Simulation summary

r2SCAN+rVV10 gives the ligand transfer F* + In(CH3)3 → CH3* + InF(CH3)2, which hands CH3 to a top Zn atom (originally bonded to 4 F and 1 O) on fluorinated wz-ZnO(101̄0), 11.9 F nm⁻² (1.34 nm² cell) (remark: the surface is metastable, as it has a lower form) a C-Zn separation at the saddle point (bond formed in the reaction) of 2.66 Å, an In-F separation at the saddle point (bond formed in the reaction) of 2.35 Å, an In-C separation at the saddle point (bond broken in the reaction) of 2.24 Å, a F–Zn distance at the saddle point, shorter of two bonds broken by the reaction of 1.98 Å, a r‡(F-Zn), longer of two cleaved bonds of 2.00 Å and a ν_imag of the transition state (lower bound) of 57 cm⁻¹.